{"formula": "CaPbS2", "sg": "P4/mmm", "case": "neutral Pb vacancy, Pb-rich", "xc": "r2SCAN+rVV10", "E_f [eV]": 1.6}
{"formula": "stannite SnZnAg2S4", "case": "neutral missing zinc atom, in the zinc-rich limit", "xc": "r2SCAN", "E_f [eV]": 3.2}
{"formula": "Ag7HgAsO8STe2", "sg": "P21, monoclinic", "case": "neutral missing silver atom, in the silver-rich limit", "xc": "r2SCAN", "E_f [eV]": 1.0}
{"formula": "RuTiLa2O6", "sg": "P21/c, monoclinic", "case": "neutral missing oxygen atom, in the oxygen-rich limit", "xc": "r2SCAN", "E_f [eV]": 5.0}
{"formula": "ordered Hg0.25Cd0.75Te", "sg": "I-42m, tetragonal", "case": "neutral missing tellurium atom, in the tellurium-rich limit", "xc": "r2SCAN+rVV10", "E_f [eV]": 2.1}
{"formula": "AcSr4AsSe4", "sg": "I4/m, tetragonal", "case": "neutral missing selenium atom, in the selenium-rich limit", "xc": "r2SCAN+rVV10", "E_f [eV]": 5.2}
{"formula": "InLa3O6", "sg": "Cmc21, orthorhombic", "case": "neutral missing oxygen atom, in the oxygen-rich limit", "xc": "r2SCAN", "E_f [eV]": 3.8}
{"formula": "CuAlSi2As4", "sg": "Pmn21", "case": "neutral Cu vacancy, Cu-rich", "xc": "r2SCAN", "E_f [eV]": 0.6}
{"formula": "Ti3B8O6N8", "sg": "P-1, triclinic", "case": "neutral missing nitrogen atom, in the nitrogen-rich limit", "xc": "r2SCAN", "E_f [eV]": 5.2}
{"formula": "Mo3LiK3Se5", "sg": "P-1, triclinic", "case": "neutral missing selenium atom, in the selenium-rich limit", "xc": "r2SCAN", "E_f [eV]": 3.2}
{"formula": "Ir3Y", "sg": "P63/mmc, hexagonal", "case": "neutral missing iridium atom, in the iridium-rich limit", "xc": "r2SCAN", "E_f [eV]": 0.3}
{"formula": "IrAlLa2O6", "sg": "P21/c, monoclinic", "case": "neutral missing oxygen atom, in the oxygen-rich limit", "xc": "r2SCAN", "E_f [eV]": 4.3}
{"formula": "Al2CuSe4", "sg": "I-42m, tetragonal", "case": "neutral missing selenium atom, in the selenium-rich limit", "xc": "r2SCAN", "E_f [eV]": 1.8}
{"formula": "Cu7SrO12", "sg": "Im-3, cubic", "case": "neutral missing oxygen atom, in the oxygen-rich limit", "xc": "r2SCAN", "E_f [eV]": 0.4}
{"formula": "ThCN", "sg": "C2/m, monoclinic", "case": "neutral missing nitrogen atom, in the nitrogen-rich limit", "xc": "r2SCAN", "E_f [eV]": 3.9}
{"formula": "Ni4GeSi", "sg": "P-6m2", "case": "neutral Ni vacancy, Ni-rich", "xc": "r2SCAN", "E_f [eV]": -0.2}
{"formula": "KBiTeS", "sg": "P21/c", "case": "neutral Te vacancy, Te-rich", "xc": "r2SCAN+rVV10", "E_f [eV]": 2.1}
{"formula": "Cu2LaSr2O7", "sg": "I4/mmm, tetragonal", "case": "neutral missing oxygen atom, in the oxygen-rich limit", "xc": "r2SCAN", "E_f [eV]": 0.3}
{"formula": "Al22GdO34", "sg": "P-1, triclinic", "case": "neutral missing oxygen atom, in the oxygen-rich limit", "xc": "r2SCAN", "E_f [eV]": 5.9}
{"formula": "ZnAgSc2", "sg": "P4/mmm, tetragonal", "case": "neutral missing zinc atom, in the zinc-rich limit", "xc": "r2SCAN", "E_f [eV]": 1.7}
{"formula": "Fe13Ti7O30", "sg": "P1", "case": "neutral O vacancy, O-rich", "xc": "r2SCAN+U", "E_f [eV]": 3.7}
{"formula": "Sr12GeAs3N4", "sg": "Im-3, cubic", "case": "neutral missing nitrogen atom, in the nitrogen-rich limit", "xc": "r2SCAN", "E_f [eV]": 0.5}
{"formula": "IrSnAs", "sg": "Pmn21", "case": "neutral Sn vacancy, Sn-rich", "xc": "r2SCAN+rVV10", "E_f [eV]": 2.9}
{"formula": "Tl4Ag3AuTi2Te8", "sg": "P222", "case": "neutral Ag vacancy, Ag-rich", "xc": "r2SCAN+rVV10", "E_f [eV]": 0.5}
{"formula": "Hf2ScCdN2", "sg": "P63/mmc, hexagonal", "case": "neutral missing nitrogen atom, in the nitrogen-rich limit", "xc": "LDA", "E_f [eV]": 5.0}
{"formula": "Zr6C5N", "sg": "C2/m", "case": "neutral N vacancy, N-rich", "xc": "r2SCAN", "E_f [eV]": 3.5}
{"formula": "HgBa3Na2As2S2", "sg": "P-3m1, trigonal", "case": "neutral missing sulfur atom, in the sulfur-rich limit", "xc": "r2SCAN", "E_f [eV]": 4.8}
{"formula": "BaPtSb", "sg": "P63/mmc", "case": "neutral Ba vacancy, Ba-rich", "xc": "r2SCAN", "E_f [eV]": 4.3}
{"formula": "Al13MgNaTe20", "sg": "P1, triclinic", "case": "neutral missing aluminum atom, in the aluminum-rich limit", "xc": "r2SCAN+rVV10", "E_f [eV]": 0.9}
{"formula": "Hf4ScN5", "sg": "R-3m, rhombohedral", "case": "neutral missing nitrogen atom, in the nitrogen-rich limit", "xc": "r2SCAN", "E_f [eV]": 3.3}
{"formula": "BeGaBr3", "sg": "P21/c", "case": "neutral Ga vacancy, Ga-rich", "xc": "r2SCAN", "E_f [eV]": 0.8}
{"formula": "ZnZr2N3", "sg": "R3m", "case": "neutral Zn vacancy, Zn-rich", "xc": "r2SCAN", "E_f [eV]": 0.2}